Within ωB97M-V/SMD//B3LYP-D4 with no outer waters, aqueous [Ba(C6H4O2)(H2O)6] (distorted dodecahedral, singlet, ligand bound by 2 phenolic O; ligand, in any protonation state: catecholate) is found to have a Ba IAO atomic charge of 1.84 e, a net IAO charge of the catecholate ligand of -1.72 e, an average IAO charge per water ligand of -0.02 e and an intrinsic atomic orbital (IAO) charge of the most positive hydrogen of 0.424 e.